First-principles data

hydrogenated amorphous carbon (a-C:H) with 36% H (modelled as C96H54), one CO2 molecule | transition-state theory on rev-vdW-DF2 on r2SCAN+rVV10 geometries (remark: not checked against measurements; the glass is a bond-switching model; may hold only below about 10^4 Pa; for the intact gas, which may also react with the glass; uncertain by an order of magnitude or more; a real film may be far more permeable) | 5-cell median of log₁₀ permeability at 25 °C in the dilute limit, with permeability in mol·m/(m²·s·Pa): -50.2
amorphous carbon-doped silicon oxide (SiCOH) with a methyl/Si molar ratio of two thirds (represented by Si27C18O45H54), one Ne atom, at the bottleneck in one periodic cell, closest contact 2.48 Å between Ne of the gas and H of the glass, opening centred 2.07 Å from the nearest atom of the undisturbed structure | transition-state theory on r2SCAN+rVV10 (remark: not checked against measurements; the glass is a bond-switching model; uncertain by an order of magnitude or more; a real film may be far more permeable) | log10 of that cell's dilute-gas permeability in mol/(m s Pa) at 25 °C: -12.5 | log10 of that cell's dilute-gas permeability in mol/(m s Pa) at 200 °C: -12.7 | log10 of that cell's dilute-gas permeability in mol/(m s Pa) at 400 °C: -12.7